When PuTe in Pm-3m is calculated with mBEEF, the ΔE_f is -1.3 eV per atom.
We ran r²SCAN on Al2Ca2O5 in Immm and found that its ΔE_f is -3.0 eV per atom. As measured, Al2Ca2O5 (phase not stated) has a formation enthalpy of -707 kcal/mol (298 K).
When HfTiGe2O8 in C2/m is calculated with revTPSS (remark: doubtful: it includes the strain energy of another functional's geometry), the ΔE_f is -2.4 eV per atom.
We ran WC on Al2PdIr2FeTi2 in P-4m2 (remark: doubtful: it includes the strain energy of another functional's geometry) and found that its ΔE_f is -0.8 eV per atom.